Calculated properties

At the r²SCAN level, a (110) slab of MgCd4O5 (space group I4/mmm, tetragonal) (4.6 Å film) shows an ionization energy of 4.77 eV.
At the r²SCAN level, AgGaSeSO8 (space group Cm) shows a mean distance from S to its 4 nearest neighbours of 1.479 Å.
At the HISS+SOC level, the (100) surface of Cs2SrSn2S4 (space group C2/m) (7.9 Å film) shows an ionization energy of 5.33 eV.
According to r²SCAN, Hf substituting for U in UNi4Zn (space group F-43m) (1 in 4) has a lattice constant a of 6.762 Å, a mean distance from the doped site to its 16 nearest neighbours of 2.813 Å and a change in volume per atom of -1.300 %.
At the TM level, As replacing Sb (site 5 of 6) in Ga5AlSb6 (space group Pm, monoclinic) (1 in 12) (remark: doubtful: it includes the strain energy of another functional's geometry) shows a substitution energy of -0.26 eV.
According to HSE, a neutral Ba vacancy defect (next to 3 N) in Ba6PN2 (space group P-1, triclinic) (36-atom cell, from the pure elements) (remark: doubtful: it includes the strain energy of another functional's geometry) has a formation energy of 0.74 eV.
According to AM05, CoGaSn (space group Ima2) has a density of states within about 0.4 eV of the Fermi level of 0.751 states/eV per atom.
At the r²SCAN level, CmO2 (space group Fm-3m) (remark: doubtful) shows a density of states within about 0.4 eV of the Fermi level of 0.579 states/eV per atom and a spin polarisation near the Fermi level of 100 %.
At the GGA-PBEsol level, a (100) slab of YCu2Zn (space group Pnma, orthorhombic) (6.8 Å film) shows a density of states within about 0.2 eV of the Fermi level of 0.534 states/eV per atom.
According to EV93, RbCl3 (space group P-1) (remark: doubtful) has a hole mass (harmonic mean over directions) of 3.108 m_e.
At the HSE level, MgY2Zn4 (space group C2/m) shows a calculated band gap of 0.00 eV.
According to GGA-PBEsol, a (001) film of MoPt6Ni5 (about 11 Å thick ({110} on the underlying tetragonal axes), with Fe for the outermost Ni) has a work function of 5.13 eV.
At the PET-MAD-S 1.6 (machine-learned potential) level, neutral Sn on the P site in Sr4SnP (space group P4/mmm, tetragonal) (24-atom cell, from the pure elements) shows a formation energy of 0.70 eV.
At the rev-vdW-DF2 level, a (11-20) slab of Ca2Au2PSb (space group P3m1, trigonal) (8.9 Å film) shows an ionization energy of 4.10 eV.
According to GGA-PBEsol, a (010) slab of Ru3Ga2Al (space group Cmmm, orthorhombic) (6.3 Å film) has a work function of 4.72 eV.
At the HSE level, In replacing Sn in FrSnTe3 (space group P-1, triclinic) (1 in 6) shows a calculated widest gap near the Fermi level of 0.806 eV and a calculated gap between filled and empty levels of 0.000 eV.